PBEsol predicts that Mg5CrNi2O8 [P4/mmm] has a total magnetic moment per atom of 0.41 μB/atom.
PBEsol+SOC gives hexagonal MnCoSn2 [P6/mmm] (UUD spin structure) a total magnetic moment per atom of 0.17 μB/atom.
PBEsol gives NdCuSn3 [I4mm] (remark: not the ground state; doubtful: the run may have ended in a false, metastable or unconverged electronic or spin state) an electronic density of states near the Fermi level (within about 0.2 eV) of 2.011 states/eV per atom and a DOS spin polarization near EF of 83.37 %.
DD-r2SCANH+SOC predicts that orthorhombic CdHgS2 [Pna2_1] (biaxially strained by +1.5% in the (001) plane, cell otherwise fixed) has a calculated bandgap energy of 1.46 eV.
PBEsol predicts that trigonal Ti6CO2 [P-31m] has a frequency of the lowest Γ-point optical mode (negative values denote imaginary frequencies) of 167.9 cm^-1.
PBEsol+D3(BJ) gives BaMg2Au2 [I4/mmm] (remark: doubtful: it includes the strain energy of another functional's geometry) an E_form of -0.58 eV/atom.
PBEsol gives tetragonal HgInGa4Se8 [P-42m] a compression modulus of 31 GPa.
r²SCAN predicts that rhombohedral Mo3Pt2Cu3 [R32] has a volume of 14.5 A^3/atom.